r2SCAN+rVV10 gives non-crystalline Ge$_{22}$S$_{65}$Se$_{13}$ (remark: a learned potential made the glass) a harmonic heat capacity at 100 K of 0.280 kJ/(kg K), a harmonic heat capacity at 150 K of 0.363 kJ/(kg K), a harmonic heat capacity at 200 K of 0.415 kJ/(kg K), a harmonic heat capacity at 250 K of 0.448 kJ/(kg K), a harmonic heat capacity at 300 K of 0.470 kJ/(kg K) and a harmonic heat capacity at 400 K of 0.494 kJ/(kg K).